Computed values

Compound, Functional, Remark, Result
film of orthorhombic YGe3(010) on cubic BeSe(110), r2SCAN+rVV10, this method failed a lab check: work of separation, separation work 0.827 J/m^2
"film of cubic ZnS(110) on fluorite CaF2(110), lattice match 2", r2SCAN+rVV10, -, separation work 0.390 J/m^2; shortest distance across the interface 1.95 Å; interface dipole potential step ΔV 2.20 eV
monoclinic MgWO4(110) with a cubic YbHg(110) overlayer, r2SCAN+rVV10 with HSE06 band edges, this method failed a lab check: a barrier's change between two metals on one substrate, electron injection barrier 0.341 eV; hole injection barrier 4.47 eV
Ni(111) deposited on Li2O(110), r2SCAN+rVV10, -, interfacial distance 2.13 Å
"film of hexagonal ZnO(10-10) on α-CdP2(100), lattice match 3", r2SCAN+rVV10, -, separation work 1.23 J/m^2; shortest distance across the interface 2.21 Å; interface dipole potential step ΔV 0.246 eV
film of tetragonal ZrSiS(001) on tetragonal Co2B(211), r2SCAN+rVV10, -, separation work 1.55 J/m^2; shortest distance across the interface 2.12 Å; interfacial contact potential -0.145 eV
film of bcc Nb(110) on rhombohedral Sb2Te2Se(0001), r2SCAN+rVV10, -, shortest distance across the interface 2.71 Å; interface dipole potential step ΔV 0.548 eV
film of orthorhombic RuB2(001) on X1-La2SiO5(10-1), r2SCAN+rVV10, -, shortest distance across the interface 2.06 Å; interface dipole potential step ΔV 0.522 eV
In0.3125Ga0.6875Sb/In0.1875Al0.8125Sb on In0.25Al0.75Sb(001), HSE06 + SOC, -, band offset CBM(In0.1875Al0.8125Sb) − CBM(In0.3125Ga0.6875Sb) 0.808 eV; band offset VBM(In0.3125Ga0.6875Sb) − VBM(In0.1875Al0.8125Sb) 0.380 eV; computed bandgap of In0.3125Ga0.6875Sb 0.255 eV; computed bandgap of In0.1875Al0.8125Sb 1.44 eV
P212121 As2O5(101) on R-3 ZnTiO3(0001), r2SCAN+rVV10, -, separation work 1.12 J/m^2; shortest distance across the interface 1.81 Å; interface dipole potential step ΔV 1.60 eV
α-BiTaO4(010) with a bcc Nb(110) overlayer, r2SCAN+rVV10 with HSE06 band edges, this method failed a lab check: a barrier's change between two metals on one substrate, electron injection barrier 0.620 eV; hole injection barrier 3.59 eV
film of cubic CoGa(110) on tetragonal BaSrTi2O6(100) [perovskite (110)], r2SCAN+rVV10, -, shortest distance across the interface 1.89 Å; interface dipole potential step ΔV 1.12 eV